Calculated properties

bare Cu(111) slab, C atom (in CH3; bonded to 3 H, and to 3 Cu of the surface) of the adsorbed product of the step Pt(MeCp)Me3 → Pt(MeCp)Me2* + Me*, areal coverage of 1.14 per square nanometer by r2SCAN on r2SCAN+rVV10 geometries (remark: the product may have lower forms) -> Q_Bader of C (ground state) -0.43 e, Bader charge of C with the core hole (hole charge included) -1.21 e, Bader electrons gained by the adsorbate upon core-hole creation (overestimates the charge transfer) 0.68